Simulation summary

Crystal & Symmetry & Theory & E$_f$ [eV atom⁻¹] \\
\hline
CdGeTeO6 & P312 & LAK & -1.57 \\